r2SCAN+rVV10 run on freestanding (101)-oriented ZrO2 thin film 7 cation layers thick, cut from the ferroelectric orthorhombic Pca2_1 phase, polar along c, both faces bare (remark: this method missed its lab check; it may have no barrier to the lower form; only metastable) finished: percent change in the distance between cation planes 1 and 2 with respect to the bulk (counting from the positively polarized surface) = -0.4 %, percent change in the distance between cation planes 2 and 3 with respect to the bulk (counting from the positively polarized surface) = -2.8 %, percent change in the distance between cation planes 3 and 4 with respect to the bulk (counting from the positively polarized surface) = -5.5 %, percent change in the distance between cation planes 4 and 5 with respect to the bulk (counting from the positively polarized surface) = 6.0 %, percent change in the distance between cation planes 5 and 6 with respect to the bulk (counting from the positively polarized surface) = 8.3 %, percent change in the distance between cation planes 6 and 7 with respect to the bulk (counting from the positively polarized surface) = -16.2 %
GGA-PBEsol run on amorphous InGaZnO4 with 6.9 OH per nm², band of the bend of OH bonded to Si (one mode per cell) at the reacting site after the step O-Si(SiCl3)Cl2* + H2O → O-Si(SiCl3)Cl(OH)* + HCl (earlier: Si2Cl6 binds at O-H and loses Cl as HCl; SiCl3 = trichlorosilyl), 1.2 nm² cell (remark: not checked against measurements; one small patch, and a learned potential made the glass; another conformer than in r2SCAN+rVV10; the product may have lower forms) finished: IR intensity per cell with the field normal to the surface = 31 km/mol
transition-state theory on PBEsol with r2SCAN+rVV10's prefactor run on a single Zn adatom at an A step (with a square microfacet) of Al(111) (remark: the same calculation in r2SCAN+rVV10 missed its lab check on barriers; only a scale, as the barrier is under 3 kT) finished: terrace site-to-site jump frequency per path at 25 °C = 2.8e+11 s⁻¹, terrace site-to-site jump frequency per path at 100 °C = 3.9e+11 s⁻¹, terrace site-to-site jump frequency per path at 250 °C = 5.7e+11 s⁻¹, terrace site-to-site jump frequency per path at 400 °C = 7e+11 s⁻¹
LAK on r2SCAN geometries run on a-In–Ga–Zn–O with cation ratio In:Ga:Zn = 5:1:3, In atom (bonded to 5 O; to 6 O without the defect; 2.67 Å from the defect) at interstitial H (charge -1; as a hydroxyl; nearest metals Ga at 2.3 Å, Zn at 2.4 Å, In at 2.7 Å, Zn at 2.8 Å and In at 2.9 Å) (remark: such values missed their lab check, which had only other elements; a learned potential made the glass; it may ionize in a larger cell; metals trap two of the electrons, and in HSE06 such forms are almost never as stable as charge +1; includes a lasting rearrangement of the glass; the sign means little, as η is near 1) finished: ¹¹⁵In NQCC (C_Q) = -189 MHz
r2SCAN on HSE06 geometries run on MgO (space group Fm-3m), Ga on Mg's site next to Ti on Mg's site, charge 0, spin 1/2, about C2v symmetry, nucleus: Ti with 6 O at 2.05 to 2.34 Å, part of the defect and with the most spin (remark: this charge is never the stable one) finished: ∫(ρ↑ − ρ↓) dV over the atom's Voronoi cell = 0.973 electrons
B3LYP-D4/C-PCM with no outer waters run on aqueous [Ga(C10H12N2O8)(OH)]²⁻, distorted octahedral, singlet, ligand bound by 2 amine N and 3 carboxyl O; ligand, in any protonation state: ethylenediaminetetraacetate finished: O–H bond length of the H with the most positive partial charge = 0.967 Å, zero-point vibrational energy (ZPVE) = 660.7 kJ mol⁻¹, number of atoms directly bonded to the gallium atom = 6
CCSD(T)//ωB97X-D3(BJ) run on gaseous SePhCl, name: chloro(phenyl)selenium (remark: not checked against measurements) finished: vertical ionisation energy (VIE) = 8.70 eV, adiabatic ionisation potential (AIP) = 8.24 eV, vertical electron affinity = 0.50 eV, EA_adiab = 1.69 eV, anion VDE = 2.98 eV
r²SCAN run on amorphous In-Zn oxide (In:Zn = 1:1), Zn atom (bonded to 4 O; 3.62 Å from the defect) at an O vacancy with one H 2.2 Å away (charge -1; as H on metal; the missing O was bonded to 2 In and 1 Zn; the metals nearest to the vacant site are Zn at 1.7 Å, In at 1.7 Å, In at 1.9 Å, Zn at 3.1 Å and Zn at 3.5 Å) (remark: such values missed their lab check; a learned potential made the glass; it may ionize in a larger cell; metals trap two of the electrons, and in HSE06 such forms are almost never as stable as charge +1) finished: ⁶⁷Zn quadrupole coupling C_Q (eQV_zz/h) = 29.4 MHz, asymmetry parameter η of the electric field gradient tensor = 0.22
rev-vdW-DF2//r2SCAN+rVV10 run on reconstructed α-cristobalite SiO2(101) with NH2, after replacing 0.6 NH2 per nm² by F, simulation cell with a 1.63 nm² cross-section parallel to the surface (remark: the surface is metastable, as it has a lower form) finished: shift of the vacuum level from the unmodified surface, relative to the potential deep in the slab = 0.25 eV
r²SCAN run on excess In atom in non-crystalline CaMgSi2O6, for q = +2, averaged over cells with only the lowest-energy site of each counted (remark: a learned potential made the glass) finished: Bader effective charge of In, positive for electron loss = 1.40 e, net magnetic moment (spin) = 1 μB
ωB97X-D3(BJ) run on post-reaction complex for the gas-phase ligand metathesis MoCl5 + Al(C2H5)3 → Mo(C2H5)Cl4 + Al(C2H5)2Cl, multiplicity = 2 finished: Al–Cl separation for the bond created by the reaction = 2.26 Å, Mayer bond order of the new Al–Cl bond made by the reaction = 0.66
harmonic transition-state theory on rev-vdW-DF2 run on reaction Co(EtCp)2* → Co(EtCp)* + (EtCp)* on Si-terminated CoSi2(111) precovered with 8.1 H per nm², 1.49 nm² of surface per periodic cell (remark: this method missed its lab check on clean surfaces' barriers; the layer has a lower arrangement that the search missed; the saddle is mainly another motion than the bond's breaking; may be too fast, as any rise to the separated fragments isn't counted) finished: log10 k_fwd (s⁻¹) at 200 °C = -1.9, log10 k_fwd (s⁻¹) at 300 °C = 0.9, log10 k_fwd (s⁻¹) at 400 °C = 2.9
r2SCAN+rVV10 run on fivefold site on the (100) surface of ScF3, ligand transfer F* + AlCl2(CH3) → Cl* + AlFCl(CH3), which hands Cl to a top Sc atom (originally bonded to 5 F), simulation cell with a 1.62 nm² cross-section parallel to the surface (remark: this method missed its lab check on barriers; no saddle was found) finished: energy barrier from the adsorbed state = 2.81 eV
LAK on r2SCAN geometries run on amorphous Ga-Zn oxide (Ga:Zn = 2:1), O atom (bonded to 3 Ga; 3.58 Å from the defect) at interstitial H (charge +1; as a hydroxyl; nearest metals Ga at 2.4 Å, Zn at 2.5 Å, Zn at 2.6 Å, Ga at 2.8 Å and Ga at 3.1 Å) (remark: such values missed their lab check; a learned potential made the glass) finished: ¹⁷O quadrupolar coupling constant C_Q = 4.96 MHz
DD-RSH-CAM run on ferroelectric LiTaO3, point defect Sr_{Ta} finished: ε(3+/+) − Ev = 2.13 eV, Ec − ε(3+/+) = 4.41 eV, ε(+/3-) − Ev = 2.59 eV, Ec − ε(+/3-) = 3.95 eV
PBEsol on r2SCAN geometries run on RuSi (space group Pm-3m), dissolved Os, rich limits set by the pure elements or spontaneous vacancies, ignoring other compounds (remark: the same calculation in r2SCAN missed its lab check; may not be converged with the cell's size; this route is in doubt) finished: activation energy for Si-vacancy-mediated diffusion at equilibrium under Ru-rich conditions, referenced to the most stable site = 4.57 eV, equilibrium Ea for Si-vacancy-assisted diffusion from the ground-state site, Si-rich = 7.33 eV
ωB97M-V/SMD//B3LYP-D4 with 12 explicit outer waters run on [In(C2HO4)(H2O)5]2+ in water, octahedral, singlet, ligand bound by 1 carboxyl O, protonated at carboxyl O; ligand, in any protonation state: oxalate finished: combined IAO charge of all outer-sphere H2O molecules = 0.76 e
r2SCAN on HSE06 geometries run on beta-SiC, point defect Cu_{Si}, 3C polytype, charge +1, spin 1, about C3v symmetry, nucleus: Cu with 4 C at 2.00 to 2.03 Å, part of the defect and with the most spin (remark: transition-metal guests' couplings missed their lab check; the orbital term is left out, and may be large) finished: dipolar ⁶³Cu hyperfine coupling A_dip (A∥ = A_iso + 2A_dip) = -50.0 MHz
rev-vdW-DF2//r2SCAN+rVV10 run on α-AlF3 (01-12) surface with one additional AlF3 unit on it, reaction Al(PEt3)* + PEt3(g) → Al(PEt3)2* at the added Al atom (originally bonded to 5 F), simulation cell with a 1.92 nm² cross-section parallel to the surface (remark: not checked against measurements; a state may be metastable) finished: energy of reaction for ligand uptake = -1.53 eV
optB88-vdW//rev-vdW-DF2 run on reaction Cu(CF3C(O)CC(CF3)O)(cod)* → Cu(cod)* + CF3C(O)CC(CF3)O* on Al/Cu-terminated θ-CuAl2(101), cod: 1,5-cyclooctadiene (remark: the same calculation in rev-vdW-DF2 missed its lab check; the saddle has no imaginary mode on a rigid slab) finished: energy barrier for the surface reaction from the adsorbed initial state = 0.25 eV
r2SCAN-D4/SMD//B3LYP-D4 run on the aqueous cleavage of the Si-O bond of SiF3-OSiH3 (a cluster model of SiO2) by F⁻, 2 further explicit waters, etchant at 1 mol/L, associative path (remark: this method missed its lab check; the change with temperature is unreliable) finished: common logarithm of the transition-state theory (TST) rate per bond per second in 1 molar etchant at 80 °C = 6.9
r2SCAN molecular dynamics run on hydroxylated monoclinic HfO2(-111), with 2.3 terminal OH and 2.3 bridging OH per nm², recoil ejection of Hf from the surface, kick along the outward normal to the Hf atom, which has 6 Hf-O bonds to the surface and lies 2.28 Å below the highest atom, 1.31 nm² cell at 0 K, one trajectory after a recoil of 22.24 eV, the departing fragment being the kicked atoms with any ligands that hung on them, less any that have broken away (remark: may be off, as the trajectory didn't conserve energy well) finished: spin moment integrated in the departing fragment's atomic spheres at 11.8 fs = 0.00 μB, spin moment integrated in the departing fragment's atomic spheres at 22.3 fs = 0.00 μB, spin moment integrated in the departing fragment's atomic spheres at 34.3 fs = 0.00 μB, spin moment integrated in the departing fragment's atomic spheres at 49.3 fs = 0.00 μB, spin moment integrated in the departing fragment's atomic spheres at 65.8 fs = 0.00 μB, spin moment integrated in the departing fragment's atomic spheres at 85.3 fs = 0.00 μB
HSE run on near-interface Al vacancy in Al2O3/Al0.25Ga0.75N(0001), Al0.25Ga0.75N (0001) Ga-face against Al2O3, interface 1, 6.0 Å into Al0.25Ga0.75N, site bonded to 4 N (remark: one site in one model; this method missed its lab check) finished: 14N isotropic hyperfine interaction at the main spin-bearing atom, charge state -2 = 38.3 MHz
r²SCAN run on ScAl (space group Pm-3m), Hf migration by the vacancy mechanism, on Sc's site, paired with a vacancy of Sc, rich limits set by the pure elements or spontaneous vacancies, ignoring other compounds (remark: this method missed its lab check; the whole cell distorts, so it may depend on the cell's size; diffusion in real samples may be far faster) finished: Sc-rich activation energy for diffusion via equilibrium vacancies = 2.91 eV, Al-rich activation energy for diffusion via equilibrium vacancies = 1.93 eV